Calculations on CuCsF6 in R-3 (+1% isotropic strain within the (10-10) plane) with DFT-PBEsol (remark: doubtful) yield a hole effective mass mh* harmonically averaged over directions of 8.972 m0.
With HSE06+D3(BJ), we obtain for C10H10Cl4N2Pt in C2/m (remark: doubtful) a hole effective mass mh* harmonically averaged over directions of 5.062 m0.
With rev-vdW-DF2, we obtain for CS2 (carbon bisulfide) in P4_2/mnm (at 1.5 GPa) (remark: doubtful) a hole effective mass mh* harmonically averaged over directions of 0.783 m0.
With rSCAN, we obtain for Y2O2Te in I4/mmm a hole effective mass mh* harmonically averaged over directions of 0.431 m0.
Calculations on YbOCl (ytterbium oxide chloride) in R-3m (-3% strain along [11-20], no Poisson relaxation) with rev-vdW-DF2 (remark: 4f levels left out) yield a hole effective mass mh* harmonically averaged over directions of 1.653 m0, an E(ε) − E(0) of 8.122 meV per atom and a uniaxial stress (tension positive) of -4.682 GPa.
Calculations on Ga2AgNaSe4 in I-42m with DFT (LDA) (remark: doubtful) yield a hole effective mass mh* harmonically averaged over directions of 0.792 m0.
Calculations on BaZrO3 (barium zirconium oxide) in I4/mcm with AM05 (remark: doubtful) yield a hole effective mass mh* harmonically averaged over directions of 5.345 m0.
Calculations on Ge2H2Cl4 in P2_1/c with r2SCAN+rVV10 (remark: doubtful) yield a hole effective mass mh* harmonically averaged over directions of 2.382 m0.
Calculations on WSc6O12 in R-3 (+2.4% isotropic strain within the (0001) plane) with DFT-PBEsol (remark: doubtful) yield a hole effective mass mh* harmonically averaged over directions of 1.021 m0.
With HSE06+D3, we obtain for CuNCO in P2_1/m (+1.5% isotropic strain within the (001) plane) (remark: doubtful) a hole effective mass mh* harmonically averaged over directions of 1.730 m0.
Calculations on C4H7I2NSe2 in Cc (on the lattice of C4H7I2NS2) with DFT-PBEsol yield a hole effective mass mh* harmonically averaged over directions of 4.304 m0.
With DFT (r2SCAN), we obtain for Mg7CdS6Se2 in P3m1 a hole effective mass mh* harmonically averaged over directions of 0.699 m0, a G_Hill of 19.81 GPa, a modulus of elasticity (Hill average) of 53.34 GPa, an elastic constant C11 of 86.21 GPa and an elastic constant C12 of 48.41 GPa.
With rVV10, we obtain for C10H8I2N2Ni in C2/c (remark: doubtful) a hole effective mass mh* harmonically averaged over directions of 4.680 m0.
With DFT (r2SCAN), we obtain for Al2GaB2As5 in R3m a hole effective mass mh* harmonically averaged over directions of 0.225 m0 and a median of the optical transition energies of 4.881 eV.
Calculations on ZnMgS2 in Pmc2_1 (uniaxial strain ∥ [010]: -3.6%) with DFT (r2SCAN) yield a hole effective mass mh* harmonically averaged over directions of 0.667 m0, an E(ε) − E(0) of 6.100 meV per atom and a uniaxial stress (tension positive) of -2.486 GPa.
Calculations on NbBiSn2O6 in R3 with mBJ yield a hole effective mass mh* harmonically averaged over directions of 0.672 m0.
Calculations on Sc2O3 (scandium sesquioxide) in C2/m with DFT-PBEsol yield a hole effective mass mh* harmonically averaged over directions of 2.509 m0.
Calculations on Zn2SnGeN4 in Pmn21 (+2.25% biaxial strain in the (010) plane, other dimensions held) with DFT (r2SCAN) yield a hole effective mass mh* harmonically averaged over directions of 0.322 m0, an E(ε) − E(0) of 14.63 meV per atom and a mean in-plane normal stress in the tension-positive convention of 8.274 GPa.
Calculations on W3MoTe8 in Imm2 with rev-vdW-DF2 (remark: doubtful) yield a hole effective mass mh* harmonically averaged over directions of 0.523 m0.
Calculations on NbLi3S3Se in R3m with DFT (r2SCAN) (remark: doubtful) yield a hole effective mass mh* harmonically averaged over directions of 2.125 m0.
With rVV10, we obtain for C16H12N8Se2 in P-1 (at 3 GPa) (remark: doubtful) a hole effective mass mh* harmonically averaged over directions of 2.556 m0.
Calculations on Al6Si5 in R-3c (uniaxial strain ∥ [0001]: +2%) with DFT (r2SCAN) yield a hole effective mass mh* harmonically averaged over directions of 0.351 m0, an E(ε) − E(0) of 3.740 meV per atom and a uniaxial stress (tension positive) of 3.094 GPa.
With rev-vdW-DF2, we obtain for SnGe3Se3Te in Pm (+2.4% biaxial strain in the (001) plane) a hole effective mass mh* harmonically averaged over directions of 0.448 m0, an E(ε) − E(0) of 6.084 meV per atom and a mean in-plane normal stress in the tension-positive convention of 1.522 GPa.
With r2SCAN+D3(BJ), we obtain for Zr2Hf2S7Se in P3m1 (+2% strain along [0001], no Poisson relaxation) a hole effective mass mh* harmonically averaged over directions of 0.332 m0, an E(ε) − E(0) of 0.798 meV per atom and a uniaxial stress (tension positive) of 0.648 GPa.